Simulation summary

Q: What does DD-r²SCAN give for substitutional Sc on the Hf site next to H at an interstitial site in ordered Hf0.5Zr0.5O2 (space group Pc) (M_tot = 1 μ_B at q = -1, M_tot = 0 μ_B at q = -2) (remark: one charge is never the lowest (negative U); a lower electronic state was found; such barriers missed their lab check, and real ones can be far lower)?
A: The Marcus barrier height for electron trapping at the defect with charge -1 is 0.00 eV.